First-principles data

Within PBEsol, quartz (silicon(IV) oxide) in P3221, No. 154 is found to have a relative energy vs. the P3121 polymorph of 0.00 meV atom⁻¹.

rutile-type ZrO2 in P42/mnm was studied in TPSS (remark: doubtful: it includes the strain energy of another functional's geometry), where its relative energy vs. the P3121 polymorph equals -240.4 meV atom⁻¹.

diboron trioxide-II was studied in MACE-MPA-0 (machine-learned potential), where its relative energy vs. the P3121 polymorph equals 9.36 meV atom⁻¹.

Within r²SCAN, 1T-germanium disulphide (remark: doubtful: it includes the strain energy of another functional's geometry) is found to have a relative energy vs. the P3121 polymorph of 48.12 meV atom⁻¹.